Computed values

Compound  Space group  Case  Functional  Electron work function [eV]
La6RuSn2  P-62m  (10-10) surface, 7.3 Å film  DFT (PBEsol)  2.96